First-principles data

When orthorhombic SnTi2GeO8 [Cmm2, #35] is calculated with LDA, the calculated VBM–CBM gap is 1.40 eV.